Crystal  Space group  Functional  Bulk modulus B [GPa]
cubic perovskite TaSrO3  -  rev-vdW-DF2  192
CSi7  P-43m  MACE-MPA-0 (machine-learned potential)  81
zirconium monoarsenide  F-43m  WC  81
intermetallic MnFePtCo  P4mm  MACE-MPA-0 (machine-learned potential)  183